Calculated properties

Compound & Space group & Case & Method & Remark & Result \\
\hline
a-Al2O3 on a-In3GaZn2O8 & - & O atom (bonded to 1 H at 1.02 Å and 2 Al at 1.75 to 1.81 Å; bonded to the added H; 3.6 Å into the amorphous Al2O3 from the interface) at interstitial H (charge +1; 4.1 Å into the amorphous Al2O3 from the interface) in a stack & HSE06 ΔSCF & atoms' shifts narrowly missed their lab check; one small model of the interface; includes a wider rearrangement of the stack; includes this model's interface dipole & core-level O 1s binding-energy shift (relative to the mean line inside the amorphous In3GaZn2O8 without the defect) 2.27 eV \\
amorphous HfO2 on amorphous InGaZnO4 & - & O atom (bonded to 3 Ga at 1.87 to 1.92 Å; 3.0 Å from the defect's centre; 4.6 Å into the amorphous InGaZnO4 from the interface) at an O vacancy (charge +2; 6.5 Å into the amorphous InGaZnO4 from the interface) in a stack & HSE06 ΔSCF & atoms' shifts narrowly missed their lab check; one small model of the interface & core-level O 1s binding-energy shift (relative to the mean line inside the amorphous InGaZnO4 without the defect) 1.38 eV \\
amorphous mixed oxide of indium, gallium and zinc in the atomic proportions 2:1:2 & - & O atom (neighbours Zn at 1.91 Å (which has 4 O), In at 2.14 Å (5 O), In at 2.21 Å (6 O), Zn at 2.24 Å (5 O)), quenched sample no. 2, free of defects & LAK ΔSCF on r2SCAN geometries & not checked against measurements; a learned potential made the glass & core-level O 1s binding-energy shift (relative to its element's mean in the defect-free film) -0.45 eV \\
amorphous mixed oxide of indium, gallium and zinc in the atomic proportions 10:1:1 & - & O atom (neighbours In at 2.12 Å (which has 5 O), In at 2.14 Å (5 O), In at 2.20 Å (5 O), Zn at 2.32 Å (5 O)), quenched sample no. 1, free of defects & HSE06 ΔSCF on r2SCAN geometries & not checked against measurements; a learned potential made the glass & core-level O 1s binding-energy shift (relative to its element's mean in the defect-free film) 0.24 eV \\
TiN(001)/a-HfO2/TiN(001) stack with 5.2 extra O atoms per nm² & - & O atom (bonded to 1 Si at 1.66 Å and 2 Hf at 2.09 to 2.17 Å; bonded to the added Si; 3.9 Å into the amorphous HfO2 from the electrode's outer plane) at Si on Hf's site (3.1 Å into the amorphous HfO2 from the electrode's outer plane) in a stack & LAK ΔSCF on r2SCAN geometries & atoms' shifts narrowly missed their lab check; one small model of the interface; the stack has a lower, rebuilt form & core-level O 1s binding-energy shift (relative to the same atom without the defect) 0.80 eV \\
amorphous InGaZnO4 & - & O atom (neighbours Ga at 1.87 Å (which has 4 O), Ga at 1.92 Å (3 O), In at 2.32 Å (6 O); 2.63 Å from the defect) at interstitial H (charge -1; as H on metal; nearest metals Ga at 1.6 Å, Zn at 2.0 Å, Ga at 2.8 Å, In at 3.0 Å and Ga at 3.3 Å) & LAK ΔSCF on r2SCAN geometries & not checked against measurements; a learned potential made the glass; usually not the lowest form at this charge; includes a lasting rearrangement of the glass; without the cell's charged background, about 0.2 eV higher per unit of positive charge & core-level O 1s binding-energy shift (relative to its element's mean in the defect-free film) 0.72 eV \\
amorphous In-Zn oxide (In:Zn = 2:1) & - & O atom (of a hydroxyl; neighbours Zn at 2.05 Å (which has 4 O), In at 2.21 Å (6 O), Zn at 2.30 Å (5 O); H at 0.996 Å; 1.0 Å from the defect) at interstitial H (charge +1; as a hydroxyl; nearest metals Zn at 2.4 Å, In at 2.7 Å, In at 2.7 Å, Zn at 2.8 Å and In at 2.9 Å) & HSE06 ΔSCF on r2SCAN geometries & a learned potential made the glass; includes a lasting rearrangement of the glass; without the cell's charged background, about 0.2 eV higher per unit of positive charge & core-level O 1s binding-energy shift (relative to its element's mean in the defect-free film) 1.31 eV \\
metal-insulator-metal stack (amorphous SiO2, Mo(110) electrodes, O excess of 1.8 atoms/nm²) & - & O atom (bonded to 2 Si at 1.64 to 1.70 Å with an angle of 102°; 3.6 Å from the defect's centre; 3.2 Å into the amorphous SiO2 from the electrode's outer plane) at Cl on O's site (2.0 Å into the amorphous SiO2 from the electrode's outer plane) in a stack & LAK ΔSCF on r2SCAN geometries & atoms' shifts narrowly missed their lab check; one small model of the interface; the stack has a lower, rebuilt form; includes a wider rearrangement of the stack; atoms move off their sites & core-level O 1s binding-energy shift (relative to the same atom without the defect) -1.31 eV \\
SiO2/Si(110) stack & - & O atom (bonded to 2 Si at 1.62 to 1.63 Å with an angle of 131°; 5.9 Å into the amorphous SiO2 from the interface) in a stack & PBEsol ΔSCF on HSE06 geometries & atoms' shifts narrowly missed their lab check; one small model of the interface & core-level O 1s binding-energy shift (relative to the mean line inside the amorphous SiO2) 0.07 eV; initial-state part of the O 1s shift (relative to the mean line inside the amorphous SiO2) 0.05 eV; final-state (screening) part of the O 1s shift (relative to the mean line inside the amorphous SiO2) 0.02 eV \\
a-Al2O3 on a-SiO2 & - & O atom (bonded to 4 Al at 1.80 to 2.13 Å; 2.4 Å into the amorphous Al2O3 from the interface) in a stack & PBEsol ΔSCF on HSE06 geometries & atoms' shifts narrowly missed their lab check; one small model of the interface & core-level O 1s binding-energy shift (relative to the mean line inside the amorphous Al2O3) 0.02 eV; initial-state part of the O 1s shift (relative to the mean line inside the amorphous Al2O3) 0.28 eV; final-state (screening) part of the O 1s shift (relative to the mean line inside the amorphous Al2O3) -0.26 eV \\
clean (111) surface of platinum & - & O atom (in C5MoO5; bonded to C; O-C 1.14 Å; one of 2 alike) of the adsorbed product of the step Mo(CO)6 → Mo(CO)5* + CO*, adsorbate coverage of 0.94 per nm² & r2SCAN ΔSCF on r2SCAN+rVV10 geometries & not checked against measurements; the program warned about the relaxation's electronic state; the product may have lower forms & core-level O 1s binding-energy shift (relative to O bonded to C in gaseous hexacarbonylmolybdenum, after adding the adsorbate-free surface's work function) -1.97 eV; initial-state part of the O 1s shift (relative to O bonded to C in gaseous hexacarbonylmolybdenum, after adding the adsorbate-free surface's work function) 0.32 eV; final-state (screening) part of the O 1s shift (relative to O bonded to C in gaseous hexacarbonylmolybdenum, after adding the adsorbate-free surface's work function) -2.29 eV \\
amorphous mixed oxide of indium, gallium and zinc in the atomic proportions 1:3:6 & - & O atom (of a hydroxyl; neighbours Zn at 1.94 Å (which has 4 O), Zn at 2.07 Å (3 O), Ga at 2.34 Å (5 O); H at 0.979 Å; 0.98 Å from the defect) at interstitial H (charge -1; as a hydroxyl; nearest metals Zn at 2.4 Å, Zn at 2.5 Å, Ga at 2.8 Å, Ga at 2.9 Å and Zn at 2.9 Å) & r2SCAN ΔSCF & a learned potential made the glass; it may ionize in a larger cell; metals trap two of the electrons, and in HSE06 such forms are almost never as stable as charge +1; without the cell's charged background, about 0.2 eV higher per unit of positive charge & core-level O 1s binding-energy shift (relative to its element's mean in the defect-free film) 0.68 eV \\
Si(100)-(2×1), with one OH and one H on each dimer, and every OH on the same side of the row & - & O atom (in C5H8O2; bonded to C, and to Si of the surface; accepting an H bond from O) of reacted acetylacetone (enol) (inserted into a surface Si-Si bond), coverage 0.85 per nm² & HSE06 ΔSCF on r2SCAN+rVV10 geometries & not checked against measurements; other products may be lower & core-level O 1s binding-energy shift (relative to O bonded to C in gaseous Hacac) -0.87 eV \\
hydroxylated hexagonal La2O3(0001) with a surface OH concentration of 10.0 × 10¹⁴ cm⁻² & - & surface O atom (bonded to 4 La; 2.4 Å below the surface's top heavy atom; one of 5 alike) & HSE06 ΔSCF on r2SCAN+rVV10 geometries & its lab check passed, but had no case like this; one of several forms of this termination; the surface is metastable, as it has a lower form; the substrate's O line converged slowly; a little less sure, as it converged slowly & core-level O 1s binding-energy shift (relative to the substrate's own line) 0.10 eV \\
HfSiO4 & I41/amd, no. 141 & missing O atom (V_O), charge 0, atom: O with 1 Si at 1.65 Å and 2 Hf at 2.12 to 2.22 Å, 2.4 Å from the defect & r2SCAN ΔSCF & such values missed their lab check & core-level O 1s binding-energy shift (relative to the perfect crystal) 0.20 eV; initial-state part of the O 1s shift (relative to the perfect crystal) 0.30 eV; final-state (screening) part of the O 1s shift (relative to the perfect crystal) -0.10 eV \\
amorphous In-Ga mixed oxide with a molar In-to-Ga ratio of 1:5 & - & O atom (neighbours Ga at 1.84 Å (which has 4 O), Ga at 1.90 Å (5 O), Ga at 1.98 Å (6 O)), quenched sample no. 1, free of defects & HSE06 ΔSCF on r2SCAN geometries & not checked against measurements; a learned potential made the glass & core-level O 1s binding-energy shift (relative to its element's mean in the defect-free film) -0.23 eV \\
amorphous In-Ga mixed oxide with a molar In-to-Ga ratio of 1:1 & - & O atom (of a hydroxyl; neighbours Ga at 1.87 Å (which has 4 O), Ga at 2.22 Å (4 O), In at 2.36 Å (6 O); H at 0.987 Å; 0.99 Å from the defect) at interstitial H (charge -1; as a hydroxyl; nearest metals Ga at 2.4 Å, Ga at 2.5 Å, In at 2.7 Å, In at 2.7 Å and Ga at 2.7 Å) & LAK ΔSCF on r2SCAN geometries & a learned potential made the glass; metals trap two of the electrons, and in HSE06 such forms are almost never as stable as charge +1; includes a lasting rearrangement of the glass; without the cell's charged background, about 0.2 eV higher per unit of positive charge & core-level O 1s binding-energy shift (relative to its element's mean in the defect-free film) 1.70 eV \\
o-Hf0.5Zr0.5O2(100) on a-SiO2 & - & mean line of the regular O atoms inside the amorphous SiO2 in a stack & PBEsol ΔSCF on HSE06 geometries & one small model of the interface; the alloy is an ordered stand-in; includes this model's interface dipole & core-level O 1s binding-energy shift (relative to the mean line inside the orthorhombic Hf0.5Zr0.5O2) 1.84 eV \\
Mo(110), with half a layer of O in threefold hollows (2×1) & - & O atom (bonded to H and O; donating an H bond to O) of intact adsorbed H2O2, coverage 0.89 per nm² & r2SCAN ΔSCF on r2SCAN+rVV10 geometries & not checked against measurements; at best metastable, as a reacted form is lower & core-level O 1s binding-energy shift (relative to O bonded to H and O in gaseous H2O2, after adding the adsorbate-free surface's work function) -3.05 eV; initial-state part of the O 1s shift (relative to O bonded to H and O in gaseous H2O2, after adding the adsorbate-free surface's work function) 2.29 eV; final-state (screening) part of the O 1s shift (relative to O bonded to H and O in gaseous H2O2, after adding the adsorbate-free surface's work function) -5.34 eV \\
HfZrO4 & Pc, no. 7 & Al–H defect pair (Al_Zr–H_i), polar orthorhombic phase, Hf and Zr in alternate (001) planes, charge -2, atom: O with 1 Al at 2.00 Å, 2 Hf at 2.10 to 2.24 Å and 1 Zr at 2.39 Å, 2.0 Å from the defect & r2SCAN ΔSCF & such values missed their lab check & core-level O 1s binding-energy shift (relative to the same site in the perfect crystal) -0.54 eV; core-level O 1s binding-energy shift (relative to the mean over O's sites in the perfect crystal) -0.32 eV; initial-state part of the O 1s shift (relative to the same site in the perfect crystal) -0.61 eV; final-state (screening) part of the O 1s shift (relative to the same site in the perfect crystal) 0.07 eV \\
a-HfO2 on a-In3GaZn2O8 & - & O atom (bonded to 3 Hf at 2.04 to 2.16 Å; 6.0 Å into the amorphous HfO2 from the interface) in a stack & r2SCAN ΔSCF on HSE06 geometries & atoms' shifts narrowly missed their lab check; one small model of the interface; includes this model's interface dipole & core-level O 1s binding-energy shift (relative to the mean line inside the amorphous In3GaZn2O8) -0.51 eV \\
baddeleyite-type HfO2 & - & substitutional Pb on the Hf site (Pb_Hf), charge -2, atom: O with 2 Hf at 1.95 to 2.05 Å and 1 Pb at 2.27 Å, 2.3 Å from the defect & PBEsol ΔSCF on r2SCAN geometries & such values missed their lab check & core-level O 1s binding-energy shift (relative to the same site in the perfect crystal) -0.95 eV; core-level O 1s binding-energy shift (relative to the mean over O's sites in the perfect crystal) -1.19 eV \\
cubic Y2O3 & Ia-3, no. 206 & interstitial O (O_i), charge 0, atom: O with 1 O at 1.48 Å and 3 Y at 2.21 to 2.43 Å, part of the defect & r2SCAN ΔSCF & such values missed their lab check & core-level O 1s binding-energy shift (relative to the perfect crystal) 2.72 eV; initial-state part of the O 1s shift (relative to the perfect crystal) 2.44 eV; final-state (screening) part of the O 1s shift (relative to the perfect crystal) 0.28 eV \\
amorphous In-Zn mixed oxide with a molar In-to-Zn ratio of 1:5 & - & O atom (of a hydroxyl; neighbours Zn at 2.01 Å (which has 4 O), Zn at 2.08 Å (5 O), In at 2.25 Å (5 O); H at 0.991 Å; 0.99 Å from the defect) at interstitial H (charge +1; as a hydroxyl; nearest metals Zn at 2.4 Å, In at 2.8 Å, Zn at 2.8 Å, Zn at 2.8 Å and In at 2.9 Å) & LAK ΔSCF on r2SCAN geometries & a learned potential made the glass; includes a lasting rearrangement of the glass; without the cell's charged background, about 0.2 eV higher per unit of positive charge & core-level O 1s binding-energy shift (relative to its element's mean in the defect-free film) 1.52 eV \\